Simulation summary

Sc2Ni9Ga (P4/mmm), -2.4% biaxial strain in the (001) plane by r2SCAN (remark: doubtful) => energy relative to the unstrained structure 9.447 meV atom⁻¹, average in-plane stress (tensile positive) -5.539 GPa
L12 Pt3In (Pm-3m), under uniaxial strain of -0.8% in the [110] direction by PET-OMAD-S (machine-learned potential) => energy relative to the unstrained structure 0.597 meV atom⁻¹, uniaxial normal stress (compression negative) -1.517 GPa
monoclinic CrWN2 (Cm), (001)-plane biaxial strain: -0.75% by CHGNet 0.3.0 (machine-learned potential) => energy relative to the unstrained structure 0.644 meV atom⁻¹, average in-plane stress (tensile positive) -1.340 GPa
monoclinic K3Ag2AuAs2 (C2/m), (001)-plane biaxial strain: +2.4% by PET-OMat-S (machine-learned potential) => energy relative to the unstrained structure 2.966 meV atom⁻¹, average in-plane stress (tensile positive) 0.635 GPa
orthorhombic Ca3SiO (Imma), -4.5% biaxial strain parallel to (010), zero out-of-plane strain by MACE-MPA-0 (machine-learned potential) => energy relative to the unstrained structure 44.13 meV atom⁻¹, average in-plane stress (tensile positive) -8.207 GPa
trigonal Hf3Br2Cl4 (P3m1), -2.25% biaxial strain parallel to (0001), zero out-of-plane strain by HSE06+D3 (remark: doubtful: two programs disagree under rev-vdW-DF2) => energy relative to the unstrained structure 14.09 meV atom⁻¹
AgAlO2 (P63/mmc), +3.6% shear strain between [11-20] and [1-100] by WC => energy relative to the unstrained structure 4.916 meV atom⁻¹, σ_shear 3.947 GPa
In3Ga4BSb8 (P3m1), +1.2% uniaxial strain along [11-20] by r2SCAN => energy relative to the unstrained structure 0.878 meV atom⁻¹, uniaxial normal stress (compression negative) 0.834 GPa